hydroxylated (0001) surface of α-Al$_{2}$O$_{3}$ with a bridging OH density of 15.3 nm⁻², surface Al atom (bonded to 5 O; 1.4 Å below the adsorbate-free surface's top heavy atom) beside intact adsorbed WF6, adsorbate coverage of 0.73 per nm²
functional: PBEsol ΔSCF on r²SCAN+rVV10 geometries
remark: its lab check passed, but had no case like this; a bond of the surface opens
core-level Al 2p3/2 binding-energy shift (relative to the substrate's own line): 0.49 eV

AlN(10$\bar{1}$0) with one NH$_{2}$ adsorbed at each top-layer Al site and one H at each top-layer N site, Al atom (in AlClH2N; bonded to N and Cl, and to 2 N of the surface) of the adsorbed product of the step N-AlMeCl* + NH3 → N-AlCl(NH2)* + CH4 (earlier: AlMe2Cl monomer binds at N-H and loses Me as CH4), adsorbate coverage of 1.08 per nm²
functional: HSE06 ΔSCF on r²SCAN+rVV10 geometries
remark: its lab check passed, but had no case like this; the product may have lower forms
core-level Al 2p3/2 binding-energy shift (relative to the substrate's own line): 0.71 eV

bare RuAl(110), surface Al atom (bonded to 6 Ru and 3 Al, and to O of the adsorbate; level with the adsorbate-free surface's top heavy atom; one of 2 alike) beside reacted SiMe3(OMe) (split into C3H9OSi (on Al and Ru) and CH3 (on Al and Ru)), coverage 1.00 per nm²
functional: RPBE ΔSCF on r²SCAN+rVV10 geometries
remark: its lab check passed, but had no case like this; other products may be lower
core-level Al 2p3/2 binding-energy shift (relative to the substrate's own line): 0.60 eV

NiAl(110) (clean surface), surface Al atom (bonded to 6 Ni and 2 Al, and to O of the adsorbate; 0.2 Å above the adsorbate-free surface's top heavy atom) beside reacted MoOCl4 (split into Cl3MoO (on Al and Ni) and Cl (on Al and Ni)), adsorbate coverage of 1.08 per nm²
functional: r²SCAN ΔSCF on r²SCAN+rVV10 geometries
remark: its lab check passed, but had no case like this; other products may be lower
core-level Al 2p3/2 binding-energy shift (relative to the substrate's own line): 0.52 eV
initial-state part of the Al 2p3/2 shift (relative to the substrate's own line): 0.55 eV
final-state (screening) part of the Al 2p3/2 shift (relative to the substrate's own line): -0.03 eV

α-cristobalite SiO$_{2}$(101) slab with single (Q3) silanols at a coverage of 4.9 nm⁻², Al atom (in CH3Al; bonded to C, and to 2 O of the surface) of the adsorbed product of the step O-AlMe2* + H → O-AlMe* + CH4 (earlier: AlMe3 monomer binds at O-H and loses Me as CH4), adsorbate coverage of 0.61 per nm²
functional: PBEsol ΔSCF on r²SCAN+rVV10 geometries
remark: not checked against measurements; the product may have lower forms
core-level Al 2p3/2 binding-energy shift (relative to Al bonded to 3 C in gaseous AlMe3): 0.12 eV

buckled-dimer Si$_{0.5}$Ge$_{0.5}$(100)p(2×2) surface without adsorbates, Al atom (in C2H6Al; bonded to 2 C, and to Ge and Si of the surface) of reacted AlMe3 (split into C2H6Al (on Ge and Si) and CH3 (on Si)), adsorbate coverage of 0.82 per nm²
functional: HSE06 ΔSCF on r²SCAN+rVV10 geometries
remark: not checked against measurements; one random arrangement of the alloy; other products may be lower
core-level Al 2p3/2 binding-energy shift (relative to Al bonded to 3 C in gaseous AlMe3): -0.26 eV

pristine aluminum (111) substrate, Al atom (bonded to 3 Cl, and to Al of the surface) of intact adsorbed AlCl3, adsorbate coverage of 0.91 per nm²
functional: PBEsol ΔSCF on r²SCAN+rVV10 geometries
remark: not checked against measurements
core-level Al 2p3/2 binding-energy shift (relative to Al bonded to 3 Cl in gaseous AlCl3, after adding the adsorbate-free surface's work function): -4.39 eV